Calculated properties

Calculations on NiCoSi2(010) (Pmc21, orthorhombic) (t_film = 11.5 Å) with LDA yield a density of states within about 0.2 eV of the Fermi level of 0.491 states/eV per atom.
With PBE, we obtain for Al5Cu2Ni2Ir (Cm, monoclinic) a volume of 14.1 Å³/atom.
With PBE+D3(BJ), we obtain for Zn on the Ga site (next to 3 Ge and 1 Se) in Ga2GeSe (R3m, rhombohedral) (1 in every 32 substituted) a lattice constant a of 4.108 Å, a lattice constant c of 19.80 Å, a mean distance from the doped site to its 4 nearest neighbours of 2.431 Å and a change in volume per atom of -0.152 %.
With r2SCAN, we obtain for RuB2-type osmium diboride a density of states within about 0.4 eV of the Fermi level of 0.200 states/eV per atom.